Formula, Symmetry, Case, experiment, Method, Remark, Result
free-standing (100) slab of tetragonal (P42/nmc) HfO₂ with 8 cation layers, -, "hkl in the 3.6 × 3.6 × 5.2 Å cell setting, O → 2 F substitution at a coverage of 1 per 37 Å² on each surface", -, r2SCAN+rVV10, not checked against measurements; it may have no barrier to the lower form; only metastable, separation of cation layers 7 and 8 (layer 1 at the face with the higher vacuum level) 1.433 angstrom
phosphorus-doped oxide (PSG) with 1 P per 8 Si (Si₃₂P₄O₇₄ cell), -, "one Ne atom, transition-state structure in a ring of 9 Si, 1 P and 10 O atoms at the bottleneck of a single cell, with a closest contact of 2.46 Å (Ne–O), centered 2.15 Å from the nearest atom in the unperturbed amorphous network", -, r2SCAN+rVV10, the glass is a bond-switching model, "rigid-host harmonic ω_max of the guest 260 cm⁻¹; ω_harm of the guest (2nd highest mode, fixed host) 120 cm⁻¹"
gaseous Ta(NtBu)(NMe2)2, -, name: (tert-butylimido)bis(dimethylamido)tantalum, -, ωB97X-D3(BJ), -, center-to-ligand d_min(Ta–N) 1.770 angstrom; maximum centre-to-ligand Ta–N distance 2.004 angstrom; N-Ta-N bond angle (min.) 114 degrees; largest N–Ta–N bond angle 132 degrees
CsCl-type CdAu, -, -, a = 3.34 Å (CsCl type), RPBE, the lattice has imaginary phonons at 295 K in one or more functionals, a-axis lattice constant 3.4318 angstrom
m-phase HfO₂ (P21/c) containing yttrium at 6.25% and tantalum at 6.25% of all cations, -, "polar-phase (001) in-plane lattice, ε∥ = 0%, this phase in its lowest-energy epitaxial orientation, single quasirandom Hf₂₈Y₂Ta₂O₆₄ supercell", -, DFT-PBEsol, not checked against measurements, "average low-frequency dielectric constant at constant strain 18.8; strain-clamped static relative permittivity normal to the film, longest cell axis out of plane and unique twofold axis in plane 15.6; mean high-frequency relative permittivity 5.01; minimum principal static dielectric constant (clamped, constant strain) 15.3; intermediate principal component of the static permittivity tensor (clamped) 20.1; largest eigenvalue of the static dielectric tensor at fixed strain 21.0"
gas-phase reaction Hf(NMe2)4 + NH3 → Hf(NH2)(NMe2)3 + HNMe2, -, -, -, transition-state theory on ωB97M(2)//PBE0-D3(BJ), not checked against measurements; the barrier from the reactants' complex may be much higher, base-10 logarithm of the per-molecule reaction rate in s⁻¹ at 200 °C and p(co-reactant) = 100 Pa -0.1; base-10 logarithm of the per-molecule reaction rate in s⁻¹ at 300 °C and p(co-reactant) = 100 Pa 0.3; base-10 logarithm of the per-molecule reaction rate in s⁻¹ at 400 °C and p(co-reactant) = 100 Pa 0.6
the reaction Pt(CH3)2(CO)2* → Pt(CH3)(CO)2* + CH3* on Si-terminated PtSi(011) (axes b < a < c), -, -, -, rev-vdW-DF2, this method missed its lab check; it probably has a faster way to split, activation energy (Ea) relative to the adsorbed reactant state 0.29 eV; apparent activation energy relative to the gas-phase reactant -1.05 eV
gaseous SnCl3(OPh)⁺, -, "doublet, cation of: trichloro(phenoxo)tin", -, ωB97X-D3(BJ), -, Hirshfeld spin population on the phenoxo ligand 0.99
diamond cubic Si, Fd-3m, "Zn on Si's site next to interstitial Li, charge -1, atom: Li with 1 Zn at 2.33 Å and 9 Si at 2.50 to 2.82 Å, part of the defect", -, r2SCAN ΔSCF, "such values missed their lab check, which had only other elements; one k-point can split like atoms by about 0.3 eV", ΔEB(Li 1s) relative to Li_i (q = +1) -1.17 eV; Li 1s initial-state CLS vs. Li_i (q = +1) -1.17 eV; Li 1s XPS shift due to final-state effects (referenced to interstitial lithium in the +1 charge state) 0.00 eV
gas-phase dissociative ionization e⁻ + HfF4(OMe2) → HfF3(OMe2) + F⁺ + 2 e⁻, -, -, -, ωB97M-V//ωB97X-D3(BJ), not checked against measurements, thermochemical threshold Eth(0 K) 24.48 eV
reaction cyclo[CH2CH2CH2CH2CH]* → cyclo[CH2CH2CH2CHCH]* + H* on Si-terminated TiSi(210) (axes b < c < a), -, -, -, rev-vdW-DF2, this method missed its lab check, activation energy (Ea) relative to the adsorbed reactant state 0.52 eV
"dehydrated a-SiO₂ (1.4 free OH nm⁻², strained and exposed Si)", -, "reaction MoCl5 → MoCl4* + Cl* (opening one of the surface's Si-O bonds), supercell area of 1.45 nm²", -, r2SCAN+rVV10, not checked against measurements; one patch of a glass that a learned potential made; the slab has a lower form, "ΔE, separated reactants → adsorbed products -3.15 eV"
a-In-Zn-O (cation ratio In:Zn = 1:3), -, "Zn atom (bonded to 4 O; 3.91 Å from the defect) at interstitial H (charge +1; as a hydroxyl; nearest metals Zn at 2.4 Å, Zn at 2.5 Å, Zn at 2.6 Å, In at 2.7 Å and Zn at 2.8 Å)", -, DFT-r2SCAN, "not checked against measurements; a learned potential made the glass; includes a lasting rearrangement of the glass; without the cell's charged background, about 0.2 eV higher per unit of positive charge; with the core hole its sign may differ", initial-state Zn 1s core-level shift (CLS) from the mean Zn binding energy in the defect-free film 0.06 eV; initial-state Zn 1s core-level shift (CLS) from the same atom's binding energy in the pristine structure 0.01 eV
V₂N, "P3̄1m, #162", "Co-on-N substitution (Co_N), lowest-energy inequivalent site", -, optB86b-vdW on r2SCAN geometries, not checked against measurements, dissolution energy of Co with bulk Co and N₂ as reference states 5.40 eV
a-InGaZnO₄ model prepared by cooling at 3 K/ps, -, "Ga atom (neighbours O at 1.81, 1.82, 1.88 and 1.92 Å; nearest metal Zn at 3.05 Å; 2.86 Å from the defect) at interstitial H (charge +1; as a hydroxyl; nearest metals Zn at 2.5 Å, In at 2.6 Å, Ga at 2.9 Å, Zn at 2.9 Å and Zn at 3.1 Å)", -, DFT-r2SCAN, "such values missed their lab check; a learned potential made the glass; includes a lasting rearrangement of the glass; the sign means little, as η is near 1", ⁷¹Ga quadrupolar coupling constant C_Q 10.6 MHz; quadrupole asymmetry parameter η 0.92
the gas-phase dissociation WF5(OtBu) → WF4(OtBu) + F, -, -, -, ωB97M-V//ωB97X-D3(BJ), not checked against measurements, "bond strength (BDE, 0 K) 4.94 eV"
gas-phase dissociative electron attachment e⁻ + butyrolactone → C4H5O2 (SMILES O=C1[CH]CCO1) + H⁻, -, parent molecule: γ-butyrolactone, -, PBE0-D3(BJ)//ωB97X-D3(BJ), not checked against measurements, thermochemical threshold Eth(0 K) 3.26 eV
Ru, "Fm3̄m, #225", "O interstitial at the (111) ISF, relative to the most stable bulk site", -, RPBE on rescaled r2SCAN geometries (VASP), not checked against measurements, relative energy of the site adjacent to 4 ruthenium atoms at a distance of 2.7 Å from the middle of the fault 0.350 eV; relative energy of the site adjacent to 4 ruthenium atoms at a distance of 4.8 Å from the middle of the fault 0.107 eV
a-Ga-Zn-O (cation ratio Ga:Zn = 5:1), -, "O atom (bonded to 3 Ga and 1 Zn at 1.87 to 2.18 Å), pristine, quenched model 1", -, DFT-r2SCAN, such values missed their lab check; a learned potential made the glass, ¹⁷O quadrupolar coupling constant C_Q 2.58 MHz; quadrupole asymmetry parameter η 0.45
TaI₄(ads) on TaSi₂(101̄2) with Si termination, -, -, -, rev-vdW-DF2, -, "d(Ta_ads–Si_surf), shortest 2.53 angstrom; nearest-neighbor distance from adsorbate Ta to surface Ta 3.10 angstrom; d(I_ads–Ta_surf), shortest 2.95 angstrom; d(I_ads–Si_surf), shortest 2.61 angstrom; longest intra-adsorbate Ta-I bond length 3.25 angstrom"
the reaction CHCHCHCHCHC* → CHCHCH* + CHCHC* on N/Ti-terminated TiN(100), -, -, -, harmonic transition-state theory on optB88-vdW//rev-vdW-DF2, the same calculation in rev-vdW-DF2 missed its lab check on barriers; the saddle has no imaginary mode on a rigid slab, "base-10 logarithm of the forward reaction rate constant in s⁻¹ at 200 °C -7.0; base-10 logarithm of the forward reaction rate constant in s⁻¹ at 300 °C -3.6; base-10 logarithm of the forward reaction rate constant in s⁻¹ at 400 °C -1.2; log10 of the reverse rate coefficient in s⁻¹ per surface site at 300 °C, for unit coverages of the reacting species 5.9"
CH₃OH(ads) → CH₃O(ads) + H(ads) on Mo(110) at a F precoverage of 7.1 nm⁻², -, A = 1.12 nm², -, RPBE//rev-vdW-DF2, "the barrier may be too high, as the path starts above the reactants' lowest state; the layer rearranges into a higher form than its reference, and a lower one may exist; any barrier to entering the layer is left out", apparent activation energy relative to the gas-phase reactant 0.52 eV
aqueous cleavage of the Ti-N bond of Ti(OH)3-NHTi(OH)3 (a cluster model of the oxidised surface of a nitride of Ti) by water (helped by NH3), -, "3 extra explicit H2O, [etchant] = 1 M, hydrolysis pathway", -, r2SCAN-D4/SMD//B3LYP-D4, "this method missed its lab check; includes the metal's uptake of water; the metal may hold too few waters; forms with a further bridge, which can be much lower, were left out", "Gibbs energy change ΔG for forming the prereaction complex from the separated reactants at 25 °C -44.8 kJ mol⁻¹; ΔG‡ (Ti–N cleavage, 25 °C, vs. separated reactants) -22.8 kJ mol⁻¹; free energy of the product complex with respect to the isolated reactants at 25 °C -106.9 kJ mol⁻¹"
gaseous Fe(dmbd)(CO), -, "name: carbonyl(2,3-dimethylbutadiene)iron", -, ωB97M-V//ωB97X-D3(BJ), not checked against measurements; spin-contaminated; a ground state's spin is unsure, adiabatic electron affinity 0.80 eV
gas-phase reaction Ge(OtBu)4 + H2S → Ge(OtBu)3(SH) + tBuOH, -, -, -, transition-state theory on PBE0-D3(BJ), not checked against measurements; the barrier from the reactants' complex may be much higher, base-10 logarithm of the per-molecule reaction rate in s⁻¹ at 200 °C and p(co-reactant) = 100 Pa -8.3; base-10 logarithm of the per-molecule reaction rate in s⁻¹ at 300 °C and p(co-reactant) = 100 Pa -6.4; base-10 logarithm of the per-molecule reaction rate in s⁻¹ at 400 °C and p(co-reactant) = 100 Pa -5.1
a single Au adatom at a close-packed step of Cu(100), -, -, -, transition-state theory on r2SCAN+rVV10, this method missed its lab check on barriers, hop-over (roll-over) step-descent rate per path at 25 °C 0.032 s⁻¹; hop-over (roll-over) step-descent rate per path at 100 °C 19 s⁻¹; hop-over (roll-over) step-descent rate per path at 250 °C 28000 s⁻¹; hop-over (roll-over) step-descent rate per path at 400 °C 1.6e+06 s⁻¹
"substrate-free ZrO₂ film with a thickness of 8 cation layers, cut parallel to the (101) plane of the polar Pca21 crystal", -, "polar c axis, coverage of 5 H₂O per 37 Å² on each face", -, PBEsol on r2SCAN+rVV10 geometries, not checked against measurements; it may have no barrier to the lower form; some molecules are loosely bound and turn easily; sensitive to the arrangement of H; only metastable, vacuum-level shift on going from the negatively to the positively polarised face -3.39 eV
a-In-Ga-O (cation ratio In:Ga = 1:2), -, "O atom (of a hydroxyl; neighbours In at 2.14 Å (which has 6 O), In at 2.24 Å (6 O), In at 2.31 Å (5 O); H at 0.971 Å; 0.97 Å from the defect) at interstitial H (charge -1; as a hydroxyl; nearest metals In at 2.4 Å, In at 2.7 Å, In at 2.7 Å, In at 2.8 Å and In at 3.0 Å)", -, r2SCAN ΔSCF, "a learned potential made the glass; it may ionize in a larger cell; metals trap two of the electrons, and in HSE06 such forms are almost never as stable as charge +1; includes a lasting rearrangement of the glass; without the cell's charged background, about 0.2 eV higher per unit of positive charge", O 1s binding energy relative to the average for oxygen in the defect-free film 0.92 eV
bare RuAl(110), -, "N atom (bonded to 2 Ru and Al of the surface) of reacted NF3 (split into N (on Al and Ru) and 3 × F (on Al and Ru)), coverage 1.00 per nm²", -, r2SCAN ΔSCF on r2SCAN+rVV10 geometries, not checked against measurements; other products may be lower, "N 1s BE shift from N with 3 bonded F neighbors in NF₃ vapor (WF of the adsorbate-free surface added) -12.49 eV; N 1s BE shift due to initial-state effects, relative to N with bonds to 3 F in NF₃ vapor, with the adsorbate-free surface's WF added -6.56 eV; screening contribution to the N 1s binding energy shift with respect to N bound to 3 F in gaseous NF₃, with the work function of the adsorbate-free surface added -5.93 eV"
hydroxylated α-Al₂O₃(0001) with 15.3 bridging OH/nm², -, "reaction O-H* + Mo(NtBu)2(NMe2)2 → O-Mo(NtBu)2(NMe2)* + HNMe2 (first ligand exchange), surface supercell of 1.37 nm²", -, rev-vdW-DF2//r2SCAN+rVV10, not checked against measurements; other bonds change too, "reaction energy ΔE, separated reactants → separated products -1.25 eV; energy of reaction from isolated reactants to adsorbed products, before any product desorbs -0.49 eV"
"Y/Ta co-substituted Pca2₁ HfO₂ (Y on 3.12% of cation sites, Ta on 3.12% of cation sites)", -, "zero stress, single Hf₃₀YTaO₆₄ SQS, lowest-energy unconstrained switching path found, 32 f.u. reversed", -, r2SCAN+rVV10, -, volume per cation site (TS) 32.98 Å³; calculated bandgap (at the transition state) 4.25 eV
antipolar orthorhombic Pbca HfO₂ with a magnesium cation fraction of 3.12% and a compensating oxygen-vacancy concentration of 1.56% of O sites, -, "polar-phase (001) in-plane lattice, ε∥ = +3%, this phase in its lowest-energy epitaxial orientation, single quasirandom Hf₃₁MgO₆₃ supercell", -, DFT-PBEsol, not checked against measurements, shortest cell edge in the pseudocubic setting 4.878 angstrom; bpc (apc ≤ bpc ≤ cpc) 5.166 angstrom; largest pseudocubic lattice parameter 5.377 angstrom